HfZrO4 in P21, Be on Zr's site, an ordered alloy by DD-RSH-CAM (remark: this charge state isn't settled) -> Be–O nearest-neighbour bond length for charge +4 1.59 Å, off-center distance of the Be dopant, charge state +4 1.22 Å
inverse spinel Zn₂SnO₄ in P4₁22, no. 91, Be_Sn by HSE06 (remark: this charge state isn't settled) -> Be–O nearest-neighbour bond length for charge +2 1.60 Å, off-center distance of the Be dopant, charge state +2 0.84 Å, Be–O nearest-neighbour bond length for charge +1 1.61 Å, off-center distance of the Be dopant, charge state +1 0.73 Å, Be–O nearest-neighbour bond length for charge -2 1.56 Å, off-center distance of the Be dopant, charge state -2 0.83 Å